Calculated properties

Compound & Case & Functional & Remark & gas-phase electronic contribution to the activation free energy at 25 °C [kJ mol⁻¹] & Contribution of implicit solvation to the free energy of activation at 25 °C [kJ mol⁻¹] & ΔZPE‡ at 25 °C [kJ mol⁻¹] & Thermal enthalpy component of the free energy barrier at 25 °C [kJ mol⁻¹] & Activation entropy term −TΔS‡ at 25 °C [kJ mol⁻¹] \\
\hline
wet-etch step cleaving the Ge-H bond of Ge(SiH$_{3}$)$_{3}$-H (SiGe cluster model) with OH⁻ and N(CH$_{3}$)$_{4}$⁺ in water & 3 further explicit waters, etchant at 1 mol/L, its parts already together, direct path with no adduct & ωB97M-V/SMD//B3LYP-D4 & this method missed its lab check; rough, as its top isn't a saddle; ωB97M-V's barriers for Ge and SiGe are far above those from measured etch rates & 61.3 & 9.7 & -4.4 & 2.7 & 48.3 \\
NH$_{4}$⁺-assisted cleavage by F⁻ of the Si–O bond in a Si(OSiH$_{3}$)$_{2}$(OH)-OH cluster representing SiO$_{2}$ in water & 3 further explicit waters, etchant at 1 mol/L, its parts already together, associative path & ωB97M-V/SMD//B3LYP-D4 & this method missed its lab check & -36.0 & 37.1 & -0.8 & -4.3 & 65.0 \\
splitting of the Zn(OH)(H$_{2}$O)$_{2}$-OSn(OH)$_{3}$ cluster at its Zn-O linkage by OH⁻ in aqueous medium (model for IGZO, ITO and other In, Ga, Zn or Sn oxides) & 3 further explicit waters, etchant at 1 mol/L, hydrolysis & ωB97M-V/SMD//B3LYP-D4 & this method missed its lab check; the metal has fewer neighbors than in many solids, so may react far more easily than its film; the metal may hold too few waters; ωB97M-V's barriers on metals are below measured ones; forms with a further bridge, which can be much lower, were left out & 130.4 & -84.2 & -7.5 & 2.6 & -5.9 \\
Si–N bond-breaking reaction of the SiCN model cluster Si(CH$_{3}$)$_{2}$(NH$_{2}$)-NHSiH$_{3}$ with HO$_{2}$⁻ (O–O bond retained) in water & 3 further explicit waters, etchant at 1 mol/L, associative path & ωB97M-V/SMD//B3LYP-D4 & this method missed its lab check; ωB97M-V's Si-N barriers are far below those from measured etch rates & -28.7 & 40.0 & 7.2 & -4.3 & 63.5 \\
the aqueous cleavage of the Si-Si bond of SiH(SiH3)2-SiH3 (a cluster model of silicon) by OH⁻ & 4 further explicit waters, etchant at 1 mol/L, associative path & ωB97M-V/SMD//B3LYP-D4 & this method missed its lab check & -57.7 & 56.2 & 8.5 & 2.0 & 48.3 \\
H$_{2}$O$_{2}$-induced Sn–N bond breaking without O–O dissociation at an oxidized tin nitride surface in water (cluster model: Sn(OH)$_{3}$-NHSn(OH)$_{3}$) & 3 further explicit waters, etchant at 1 mol/L, a path on which the metal first binds the new group & ωB97M-V/SMD//B3LYP-D4 & this method missed its lab check; the metal has fewer neighbors than in many solids, so may react far more easily than its film; the metal may hold too few waters; ωB97M-V's barriers on metals are below measured ones; forms with a further bridge, which can be much lower, were left out & 136.1 & -62.5 & -9.9 & 2.3 & -6.9 \\
H$_{3}$PO$_{4}$-mediated Si–O bond scission in aqueous SiF$_{3}$-OAl(OH)$_{2}$(H$_{2}$O) (a molecular model of aluminum silicate) & 3 further explicit waters, etchant at 1 mol/L, associative path & ωB97M-V/SMD//B3LYP-D4 & this method missed its lab check; the metal has fewer neighbors than in many solids, so may react far more easily than its film; the metal may hold too few waters; forms with a further bridge, which can be much lower, were left out & 49.2 & 4.5 & -9.0 & 0.5 & -2.7 \\
reaction in which HF$_{2}$⁻ cleaves the Ge–N bond of GeF$_{3}$-NH$_{2}$, a model fragment of an oxidised germanium nitride surface, in an aqueous medium & 3 further explicit waters, etchant at 1 mol/L, associative path & ωB97M-V/SMD//B3LYP-D4 & this method missed its lab check; another path, with a much lower barrier, may be taken instead & 42.1 & 41.9 & -8.2 & 3.0 & -10.0 \\
reaction of HF$_{2}$⁻(aq) with the low-k SiOCH model cluster Si(OH)$_{3}$-CH$_{3}$ that cleaves the Si–C bond & no further explicit waters, etchant at 1 mol/L, associative path & ωB97M-V/SMD//B3LYP-D4 & this method missed its lab check; B3LYP-D4 and ωB97M-V disagree, so the saddle may be misplaced; with so few waters the barrier may be far off & 143.5 & -8.7 & -0.6 & -2.9 & 10.1 \\
Si(OSiH$_{3}$)$_{3}$–OH + H2O (aqueous Si–O cleavage assisted by NH$_{3}$, SiO$_{2}$ cluster model) & 3 further explicit waters, etchant at 1 mol/L, associative path & ωB97M-V/SMD//B3LYP-D4 & this method missed its lab check & -37.8 & 19.5 & 13.4 & -3.8 & 67.0 \\
Si–O bond cleavage by aqueous H$_{2}$PO$_{4}$⁻ at Si(OH)$_{2}$-O in the Si(OH)$_{2}$O(SiH$_{2}$O)$_{2}$ ring (a cluster model of strained SiO$_{2}$) & 3 further explicit waters, etchant at 1 mol/L, associative path & ωB97M-V/SMD//B3LYP-D4 & this method missed its lab check & -158.3 & 154.7 & 4.8 & -2.1 & 60.4 \\
aqueous cleavage of the Si-O bond of Si(OSiH3)2(O⁻)-OSiH3 (a cluster model of SiO2 in an alkali) by F⁻ & 3 further explicit waters, etchant at 1 mol/L, associative path & ωB97M-V/SMD//B3LYP-D4 & this method missed its lab check; a structure keeps a stray imaginary mode; continuum solvation is poor at so high a charge & 190.0 & -192.1 & 10.7 & -6.2 & 72.8 \\